DFT results

crystal  space group  functional  result  lab value
AuMg₂RhSb₂  I4̄2d  r2SCAN+rVV10  crystallographic density Dx 7.83 g/cm^3; formation energy with respect to competing phases 9 meV atom⁻¹; atomization energy per atom 3.68 eV/atom; D(EF) 0.43 per eV per atom  -
Al₂B₆Co₁₄Ni₆Y  R3m  DFT-r2SCAN  crystallographic density Dx 7.85 g/cm^3; formation energy with respect to competing phases 47 meV atom⁻¹; atomization energy per atom 5.17 eV/atom; D(EF) 0.58 per eV per atom  -
CsGe₂P₃Si  C2/m  r2SCAN+rVV10  crystallographic density Dx 3.75 g/cm^3; formation energy with respect to competing phases 36 meV atom⁻¹; atomization energy per atom 3.77 eV/atom  -
FeMo₁₂Si₃  Pmmm  DFT-r2SCAN  crystallographic density Dx 9.16 g/cm^3; formation energy with respect to competing phases 16 meV atom⁻¹; atomization energy per atom 5.62 eV/atom; D(EF) 0.49 per eV per atom  -
Al₂KNi₂O₁₂SbSi₂  C2  r2SCAN+U  crystallographic density Dx 3.86 g/cm^3; formation energy with respect to competing phases 7 meV atom⁻¹  -
BaMg2N2  P-3m1  r2SCAN+rVV10  crystallographic density Dx 4.56 g/cm^3; formation energy with respect to competing phases 64 meV atom⁻¹; atomization energy per atom 3.89 eV/atom  -
Ag₄Ba₃  C2/m  r2SCAN+rVV10  crystallographic density Dx 6.13 g/cm^3; formation energy with respect to competing phases 9 meV atom⁻¹; atomization energy per atom 3.01 eV/atom; D(EF) 0.65 per eV per atom  -
F₇PbSb  P2₁/c  DFT-r2SCAN  crystallographic density Dx 5.54 g/cm^3; formation energy with respect to competing phases 6 meV atom⁻¹; atomization energy per atom 3.85 eV/atom  -
Ag₁₅CdGdGe₇Hg₈Se₁₆Te₁₆  P1  r2SCAN+rVV10  crystallographic density Dx 6.69 g/cm^3; formation energy with respect to competing phases 61 meV atom⁻¹; atomization energy per atom 2.88 eV/atom  -
Ir8Zn4GaSi3  I4/mmm  DFT-r2SCAN  crystallographic density Dx 15.36 g/cm^3; formation energy with respect to competing phases 46 meV atom⁻¹; atomization energy per atom 5.44 eV/atom; D(EF) 0.17 per eV per atom  -
Al₂F₈Pd  C2/m  DFT-r2SCAN  crystallographic density Dx 3.64 g/cm^3; formation energy with respect to competing phases 48 meV atom⁻¹; atomization energy per atom 4.82 eV/atom  -
Sc6Nb3C8  P-31m  DFT (LDA)  crystallographic density Dx 5.15 g/cm^3; formation energy with respect to competing phases 30 meV atom⁻¹; D(EF) 0.34 per eV per atom  -
WMoB2  I41md  DFT (LDA)  crystallographic density Dx 12.47 g/cm^3; formation energy with respect to competing phases -3 meV atom⁻¹; D(EF) 0.31 per eV per atom  -
MnP-type NiSi  Pnma  DFT-r2SCAN  crystallographic density Dx 6.06 g/cm^3; formation energy with respect to competing phases -28 meV atom⁻¹; atomization energy per atom 5.14 eV/atom; D(EF) 0.25 per eV per atom  density 5.93 g/cm³
AlFeGa₂Mn₂  Pmm2  DFT-r2SCAN  crystallographic density Dx 6.75 g/cm^3; formation energy with respect to competing phases 9 meV atom⁻¹; atomization energy per atom 3.63 eV/atom; D(EF) 0.28 per eV per atom  -
LuCuZn2O4  P-3m1  DFT-r2SCAN  crystallographic density Dx 6.91 g/cm^3; formation energy with respect to competing phases 27 meV atom⁻¹; atomization energy per atom 4.91 eV/atom  -
AsHf₆Sc₃Te₂₃Ti₃  P3  DFT-r2SCAN  crystallographic density Dx 6.58 g/cm^3; formation energy with respect to competing phases 46 meV atom⁻¹; atomization energy per atom 4.27 eV/atom; D(EF) 0.25 per eV per atom  -
Hf4P3N2  P63/mmc  DFT-r2SCAN  crystallographic density Dx 9.50 g/cm^3; formation energy with respect to competing phases 20 meV atom⁻¹; atomization energy per atom 6.58 eV/atom; D(EF) 0.26 per eV per atom  -
Ba₂HfO₁₂Sr₂Zr₃  Pc  DFT-r2SCAN  crystallographic density Dx 6.33 g/cm^3; formation energy with respect to competing phases 12 meV atom⁻¹; atomization energy per atom 6.86 eV/atom  -
Ag₈F₄₈Mn₇Y  P1  r2SCAN+U  crystallographic density Dx 4.47 g/cm^3; D(EF) 0.279 per eV per atom  -
CaF₁₂Sn₃  P1  DFT-r2SCAN  crystallographic density Dx 3.86 g/cm^3; formation energy with respect to competing phases 16 meV atom⁻¹; atomization energy per atom 4.35 eV/atom  -
Cd₈K₁₆OTe₁₅  P1̄  r2SCAN+rVV10  crystallographic density Dx 3.95 g/cm^3; formation energy with respect to competing phases 24 meV atom⁻¹; atomization energy per atom 2.68 eV/atom  -
Si₇V₄Zn  C2/c  DFT-r2SCAN  crystallographic density Dx 5.07 g/cm^3; formation energy with respect to competing phases 72 meV atom⁻¹; atomization energy per atom 4.77 eV/atom; D(EF) 0.42 per eV per atom  -
FeSi₂Ti₂  C2/m  DFT-r2SCAN  crystallographic density Dx 4.94 g/cm^3; formation energy with respect to competing phases 60 meV atom⁻¹; atomization energy per atom 5.32 eV/atom; D(EF) 0.42 per eV per atom  -
Hf₅O₂₄Sn₇  P2  r2SCAN+rVV10  crystallographic density Dx 8.14 g/cm^3; formation energy with respect to competing phases 28 meV atom⁻¹; atomization energy per atom 6.22 eV/atom  -
Co₁₅F₁₆O₂₄Te₈V  P1  r2SCAN+U  crystallographic density Dx 5.43 g/cm^3; formation energy with respect to competing phases 14 meV atom⁻¹  -
Nb2FeB2  P4/mbm  DFT-r2SCAN  crystallographic density Dx 7.65 g/cm^3; formation energy with respect to competing phases 19 meV atom⁻¹; atomization energy per atom 6.64 eV/atom; D(EF) 0.32 per eV per atom  -
Hf₄N₅  C2/m  DFT-r2SCAN  crystallographic density Dx 11.42 g/cm^3; formation energy with respect to competing phases 54 meV atom⁻¹; atomization energy per atom 7.32 eV/atom; D(EF) 0.14 per eV per atom  -
Sr3IrO6  P21/c  DFT-r2SCAN  crystallographic density Dx 6.23 g/cm^3; formation energy with respect to competing phases 14 meV atom⁻¹; atomization energy per atom 5.25 eV/atom  -
RhSn₄Sr  Cmcm  DFT-r2SCAN  crystallographic density Dx 7.37 g/cm^3; formation energy with respect to competing phases 31 meV atom⁻¹; atomization energy per atom 3.82 eV/atom; D(EF) 0.41 per eV per atom  -
Ba₂Fe₂O₅  Imma  r2SCAN+U  crystallographic density Dx 5.85 g/cm^3; formation energy with respect to competing phases 22 meV atom⁻¹  -
cubic Ca₃N₂  -  DFT-r2SCAN  crystallographic density Dx 2.66 g/cm^3; formation energy with respect to competing phases -63 meV atom⁻¹; atomization energy per atom 4.12 eV/atom  density 2.63 g/cm³ (cubic, X-ray)